formula; system; functional; remark; ¹⁷O isotropic hfcc [MHz]; smallest-magnitude principal value of the ¹⁷O hyperfine tensor [MHz]; principal value of A(¹⁷O) with the second-largest magnitude [MHz]; principal value of A(¹⁷O) with the largest magnitude [MHz]
a-InGaZnO₄; "O atom (neighbours Ga at 1.82 Å (which has 4 O), Zn at 1.90 Å (4 O), Zn at 1.92 Å (3 O); 2.51 Å from the defect) at an O vacancy holding two H (charge +1; as two H on metals; the missing O was bonded to 3 In and 1 Zn; nearest metals Zn at 1.7 Å, In at 2.3 Å, In at 2.3 Å, In at 2.5 Å and Zn at 3.0 Å)"; LAK on r²SCAN geometries; "a learned potential made the glass; the structure isn't a minimum in HSE06; this form is never the stable one in HSE06"; -31.0; -20.5; -21.0; -51.5